DFT results

Compound; Space group; System; Method; Remark; ²⁷Al Fermi contact coupling A_iso [MHz]; ²⁷Al anisotropic hyperfine constant b (A∥ = a + 2b) [MHz]
aluminium nitride; -; gallium on the aluminum site neighboring a nitrogen-site vacancy, charge +2, spin 1/2, about Cs symmetry, nucleus: Al with 3 N at 1.83 to 1.84 Å, 3.39 Å from the atom with the most spin, mean of 2 alike; PBEsol on HSE06 geometries; the isotropic part lacks core polarization; 50.9; 10.6
alpha-Al2O3; R-3c; Cr on Al's site, charge +1, spin 1, about C1 symmetry, nucleus: Al with 6 O at 1.83 to 2.01 Å, 2.83 Å from the atom with the most spin, mean of 2 alike; DD-PBE0 on HSE06 geometries; the isotropic part lacks core polarization; 4.22; 0.99